crystal	system	theory	remark	result
dissociation of adsorbed CH2CH(CH2)N into CH2CHCH2* and N* on Al-terminated NiAl(100)	-	harmonic transition-state theory on r2SCAN+rVV10//rev-vdW-DF2	the same calculation in rev-vdW-DF2 missed its lab check on barriers	log10 of the forward rate constant in s⁻¹ (200 °C) 1.8; log10 of the forward rate constant in s⁻¹ (300 °C) 3.9; log10 of the forward rate constant in s⁻¹ (400 °C) 5.3; log10 of the backward rate constant in s⁻¹ (300 °C, per site at unit coverages) -0.3
the reaction HCOOH* + F* → HCOO* + HF* on Ir(100)	-	harmonic transition-state theory on r2SCAN+rVV10//rev-vdW-DF2	the same calculation in rev-vdW-DF2 missed its lab check on barriers; a lower minimum lies just before the saddle	log10 of the forward rate constant in s⁻¹ (200 °C, per site at unit coverages) 13.0; log10 of the forward rate constant in s⁻¹ (300 °C, per site at unit coverages) 12.7; log10 of the forward rate constant in s⁻¹ (400 °C, per site at unit coverages) 12.4
elementary step Ru(hfac)* + H* → Ru* + Hhfac* on the Ru(0001) surface	Hhfac: hexafluoroacetylacetone (enol), hfac: hexafluoroacetylacetonate	harmonic transition-state theory on RPBE//rev-vdW-DF2	the barrier may be far too high, as the path may not begin at the reactant's lowest pose; an earlier saddle may be higher	log10 of the forward rate constant in s⁻¹ (200 °C, per site at unit coverages) -0.7; log10 of the forward rate constant in s⁻¹ (300 °C, per site at unit coverages) 1.8; log10 of the forward rate constant in s⁻¹ (400 °C, per site at unit coverages) 3.6; log10 of the backward rate constant in s⁻¹ (300 °C, per site at unit coverages) 4.3
the reaction SiH4* + F* → SiH3* + HF* on Rh(111) precovered with 11.9 F per nm²	1.01 nm² cell	harmonic transition-state theory on rev-vdW-DF2	this method missed its lab check on clean surfaces' barriers; it may split as it lands; a lower path, on which other bonds change too, may exist	log10 of the forward rate constant in s⁻¹ (200 °C, per site at unit coverages) 3.2; log10 of the forward rate constant in s⁻¹ (300 °C, per site at unit coverages) 4.8; log10 of the forward rate constant in s⁻¹ (400 °C, per site at unit coverages) 5.9
reaction AlCl3* → AlCl2* + Cl* on Al-terminated RuAl(100) precovered with 1.9 dmbd per nm²	1.61 nm² cell, dmbd: 2,3-dimethylbutadiene	harmonic transition-state theory on RPBE//rev-vdW-DF2	the saddle has no imaginary mode on a rigid slab; the layer rearranges into a higher form than its reference, and a lower one may exist; may be too fast, as any rise to the separated fragments isn't counted	log10 of the forward rate constant in s⁻¹ (200 °C) 0.3; log10 of the forward rate constant in s⁻¹ (300 °C) 2.5; log10 of the forward rate constant in s⁻¹ (400 °C) 4.0; log10 of the reaction probability per collision from the gas (300 °C, if the layer doesn't block it) -5.3
N2H4(ads) → NH2NH(ads) + H(ads) on Mo(110) at a CO precoverage of 12.5 nm⁻²	surface cell area 1.12 nm²	harmonic transition-state theory on optB88-vdW//rev-vdW-DF2	the same calculation in rev-vdW-DF2 missed its lab check on clean surfaces' barriers	log10 of the forward rate constant in s⁻¹ (200 °C) 0.3; log10 of the forward rate constant in s⁻¹ (300 °C) 2.6; log10 of the forward rate constant in s⁻¹ (400 °C) 4.2; log10 of the backward rate constant in s⁻¹ (300 °C, per site at unit coverages) -2.6
reaction Zr(C2H5)Cp2Cl* + H* → ZrCp2Cl* + C2H6* on Al-terminated D023-ZrAl3(110)	-	harmonic transition-state theory on RPBE//rev-vdW-DF2	a lower minimum lies just before the saddle	log10 of the forward rate constant in s⁻¹ (200 °C, per site at unit coverages) 0.7; log10 of the forward rate constant in s⁻¹ (300 °C, per site at unit coverages) 2.6; log10 of the forward rate constant in s⁻¹ (400 °C, per site at unit coverages) 4.0
reaction Cu(hfac)(cod)* → Cu(cyclo[CH2CH2CHCHCH2CHCHCH])(hfac)* + H* on Al-terminated θ-CuAl2(001) precovered with 21.9 Cu per nm²	1.83 nm² cell, cod: 1,5-cyclooctadiene, hfac: hexafluoroacetylacetonate	harmonic transition-state theory on r2SCAN+rVV10//rev-vdW-DF2	the same calculation in rev-vdW-DF2 missed its lab check on clean surfaces' barriers; the surface itself rearranges; the layer rearranges into a lower form than its reference; an adsorbed state may be short-lived; it may split as it lands; the barrier may be far too high, as the path may not begin at the reactant's lowest pose; counts from the reactant's rearranged layer; the top may be too high, as its layer is in a higher form than the reactant's; the layer is metastable; may be too fast, as any rise to the separated fragments isn't counted	log10 of the forward rate constant in s⁻¹ (200 °C) 5.5; log10 of the forward rate constant in s⁻¹ (300 °C) 6.7; log10 of the forward rate constant in s⁻¹ (400 °C) 7.6